DFT results

| Formula | Functional | Remark | Ru-C distance in the transition state (breaking bond) [Å] | Magnitude of the transition state's imaginary frequency (rigid slab) [cm-1] | Net Bader charge on the adsorbate in the transition state [e] | Zero-point correction to the forward barrier [eV] |
|---|---|---|---|---|---|---|
| reaction Ru(C2H5)(Cp)* → Ru(Cp)* + C2H5* on Ru(10-11) | rev-vdW-DF2 | the barrier may be too low, as DFT didn't follow the whole path; the barrier may be far too high, as the path may not begin at the reactant's lowest pose | 2.78 | 51 | -0.51 | -0.04 |